gaseous YCl3(AsH3)⁻, doublet, anion of: (arsine)trichloroyttrium
functional: ωB97X-D3(BJ)
center-to-ligand d_min(Y–Cl): 2.519 Å
center-to-ligand d_max(Y–Cl): 2.532 Å
yttrium–arsenic distance: 2.908 Å
smallest ∠(As–Y–Cl): 81 degrees
widest As–Y–Cl angle: 155 degrees
minimum Cl-Y-Cl angle: 111 degrees